With PBEsol, we obtain for WMnZn₂O₆ in P2₁/c an average of the 8 shortest interatomic distances from the Zn site of 2.382 Å.